DFT results

1. rhombohedral SrGeF₆ (R-3): GGA-PBEsol effective mass of electrons 0.67 mₑ
2. tetragonal AgZn₃Ba₄Ge₄ (I-42m): GGA-PBEsol density of electronic states g(E) within roughly 0.4 eV on either side of the Fermi level 0.363 states/eV per atom, shear modulus (VRH average) 20.54 GPa, modulus of elasticity (Hill average) 51.05 GPa, elastic modulus C11 76.58 GPa, elastic modulus C12 3.84 GPa, elastic modulus C13 23.86 GPa
3. tetragonal Co₄Mn₃Ge (I4/mmm), (100)-plane biaxial strain: +0.8%: r2SCAN meta-GGA (remark: without LO-TO splitting) maximum zone-center phonon frequency (no LO-TO splitting) 303 cm-1
4. cubic Ag₂ScY (Fm-3m): HSE06 hybrid DFT elastic modulus C44 29.24 GPa, Poisson's ratio (Hill) 0.350, vL (polycrystal) 4.050 km s⁻¹, polycrystalline transverse sound velocity 1.947 km s⁻¹, Debye temperature from elastic constants 231.6 K